{"compound": "Ce-substituted Pca2₁ ZrO2, 6.25% of cation sites", "system": "in-plane cell vectors of the polar phase's (001) plane scaled by +2% biaxial strain, own orientation of lowest energy, one special quasi-random Zr30Ce2O64 cell", "method": "DFT (r2SCAN)", "remark": "not checked against measurements", "shortest lattice parameter of the pseudocubic cell [Å]": 5.041, "median of the three pseudocubic lattice parameters [Å]": 5.200, "longest edge of the pseudocubic cell [Å]": 5.411}